Within r2SCAN molecular dynamics, the recoil ejection of OH from the surface of trimethylsilylated amorphous SiO₂ (2.1 OSiMe3 and 2.1 OH per nm²) (OH launched as a whole with 8.33 eV along the outward normal, its O having 1 bond to surface Si and lying 4.09 Å below the outermost atom, 1.45 nm² surface cell, T = 0 K, single trajectory) (remark: may be off, as the trajectory didn't conserve energy well; a learned potential made the glass) is found to have a force on OH at 200.13 fs (positive back toward the surface) of 0.05 eV/Å, a force on OH at 288.63 fs (positive back toward the surface) of -0.02 eV/Å, a force on OH at 366.63 fs (positive back toward the surface) of -0.08 eV/Å, a force on OH at 428.13 fs (positive back toward the surface) of -0.01 eV/Å, a force on OH at 486.63 fs (positive back toward the surface) of 0.04 eV/Å and a force on OH at 557.13 fs (positive back toward the surface) of -0.01 eV/Å.

the reaction CoH(PF3)4* → CoH(PF3)3* + PF3* on Co/Si-terminated CoSi2(110) was studied in harmonic transition-state theory on r2SCAN+rVV10//rev-vdW-DF2 (remark: the same calculation in rev-vdW-DF2 missed its lab check on barriers), where its log10(k_f/s⁻¹) at 200 °C equals -3.3, its log10(k_f/s⁻¹) at 300 °C equals -0.3, its log10(k_f/s⁻¹) at 400 °C equals 1.9, its log10 of the reverse rate constant in s⁻¹ at 300 °C, per site at unit coverages equals -23.4 and its common logarithm of the reaction probability per molecule striking the surface from the gas at 300 °C equals -12.6.

A Ga atom (bonded to 4 O; 3.98 Å from the defect) at interstitial H (charge -1; as a hydroxyl; nearest metals Zn at 2.3 Å, Ga at 2.3 Å, Ga at 2.4 Å, Ga at 2.7 Å and Ga at 3.0 Å) in amorphous gallium-zinc oxide (5:1 Ga:Zn) was studied in HSE06 on r2SCAN geometries (remark: such values missed their lab check; a learned potential made the glass; metals trap two of the electrons; includes a lasting rearrangement of the glass), where its ⁷¹Ga quadrupolar coupling constant C_Q equals -19.7 MHz.

gaseous CuF(hfac) (name: fluoro(hexafluoroacetylacetonato)copper) was studied in ωB97X-D3(BJ), where its zero-point energy equals 1.913 eV.

Randomly distributed substitutional Re on Ru sites in ruthenium (space group P6₃/mmc, #194) (6.2 for every 100 atomic sites of the perfect crystal) was studied in GGA-PBEsol, where its typical spacing from one rhenium atom to the closest other rhenium atom equals 3.59 Å, its typical d_NN(Re→Ru) equals 2.63 Å and its typical spacing from one ruthenium atom to the closest other ruthenium atom equals 2.62 Å.

Within transition-state theory with Eckart tunneling on r2SCAN-D4//ωB97X-D3(BJ), the gas-phase protolysis W((CH3)3CN)2(N(CH3)2)2 + CH3OH → W((CH3)3CN)2(N(CH3)2)(CH3O) + HN(CH3)2 (remark: the same calculation in ωB97M-V missed its lab check on rates) is found to have a log₁₀ of the rate coefficient in cm³ molecule⁻¹ s⁻¹ at 100 °C in the high-pressure limit of -15.9, a log₁₀ of the rate coefficient in cm³ molecule⁻¹ s⁻¹ at 200 °C in the high-pressure limit of -15.9, a log₁₀ of the rate coefficient in cm³ molecule⁻¹ s⁻¹ at 300 °C in the high-pressure limit of -15.7 and a log₁₀ of the rate coefficient in cm³ molecule⁻¹ s⁻¹ at 400 °C in the high-pressure limit of -15.6.

Within HSE, near-interfacial V_O in an amorphous HfO₂/Al₂O₃ bilayer, both layers amorphous (z = 0.9 Å into a-Al₂O₃ (z = 0 at interface 1), bonding neighbors: 2 Al, 1 Hf) (remark: one site in one model) is found to have a total spin magnetization in charge state 0 of 0.00 μ_B and a d_min(Al–Al) across the vacancy, q = 0 of 3.24 Å.

Within r²SCAN, a Zn atom (bonded to 4 O; 3.50 Å from the defect) at an O vacancy (charge 0; the missing O was bonded to 1 In and 2 Zn; nearest metals In at 1.2 Å, Zn at 1.8 Å, Zn at 1.8 Å, In at 3.4 Å and Zn at 3.5 Å) in amorphous indium-zinc oxide (1:1 In:Zn) (remark: such values missed their lab check; a learned potential made the glass) is found to have a ⁶⁷Zn NMR quadrupolar coupling parameter C_Q of -8.6 MHz and an electric field gradient asymmetry parameter of 0.73.